Computed values

Compound & Symmetry & Functional & E_form [eV atom⁻¹] \\
\hline
Ba3LaCuAs4 & #14 & DFT (r2SCAN) & -1.24 \\
ZnFeAl2Te6 & #1 & r2SCAN+rVV10 & -0.32 \\